Computed values

HSE06 run on Ga4In2P3As3 (P1), Mg at the In position (Mg_In) (next to 2 As and 2 P), on 1 of 4 sublattice sites finished: calculated largest energy gap near the Fermi level = 0.820 eV, calculated highest occupied to lowest unoccupied eigenvalue gap = 0.000 eV
GGA-PBEsol run on SrRhO6At (P312), neutral H interstitial, 27-atom cell (remark: doubtful: the cell isn't fully relaxed) finished: M_tot per cell = 0.926 Bohr magnetons, largest atomic spin magnetic moment = 0.261 Bohr magnetons
HSE06 run on CdZn2Se3 (Cc), (010) surface, 12.3 Å film finished: calculated bandgap energy = 2.41 eV
GGA-PBEsol run on Nb3Mo3SnGe (R3) finished: DOS within ~0.4 eV of EF = 0.474 states/eV per atom
r²SCAN run on Nb6CN2 (10-10) (P-31m), film thickness 13.8 Å finished: average distance from each atom to its closest neighbor = 2.126 Å, slab thickness d between the centres of the outermost atoms = 12.31 Å, min. internuclear distance = 2.000 Å
r²SCAN+rVV10 run on tricobalt boride (Co3B) (Pnma), (100) surface plane, film thickness 12.7 Å (remark: doubtful: it includes the strain energy of another functional's geometry) finished: surface energy = 3.23 J/m²
HSE06 run on Mg2PbS3, (11-20) film, about 8 Å thick (on the ordered crystal's own axes), with Zn for the outermost Pb finished: VBM depth below vacuum = 6.22 eV
r²SCAN run on V2W5C2N5 (P3m1) finished: ΔEf = -0.53 eV/atom
MACE-MPA-0 (machine-learned potential) run on GaOs3Co (Cm) finished: Voigt–Reuss–Hill shear modulus = 91.25 GPa, modulus of elasticity (Hill average) = 242.9 GPa, highest Γ-point phonon frequency of the simulation cell = 168.0 cm⁻¹, Os4Ga–Co4Ga mixing energy (I4/m endmembers as reference) = 6.024 meV atom⁻¹, ν (Hill average) = 0.331, longitudinal sound velocity vl (polycrystalline) = 4.569 km s⁻¹
r²SCAN run on low-pressure magnesium boronitride, Se at the B position (Se_B), 25% Se-doped finished: cell length a = 3.535 Å, lattice constant c = 16.32 Å, average distance from the dopant site to its 2 nearest neighbors = 1.809 Å, ΔV/V (per-atom volumes) = 2.370 %
GGA-PBEsol run on NiAu4Sn10 (R-3m) finished: K0 = 79 GPa
GGA-PBEsol run on Zn4HgTe5 (11-20) (R3m), film thickness 4.4 Å finished: electron affinity (EA) = 3.34 eV